Within r2SCAN, SrMnN₂ (Cmce) is found to have an average QTAIM atomic volume of Sr of 17.3 Å³, an average QTAIM atomic volume of Mn of 9.5 Å³ and an average QTAIM atomic volume of N of 15.2 Å³.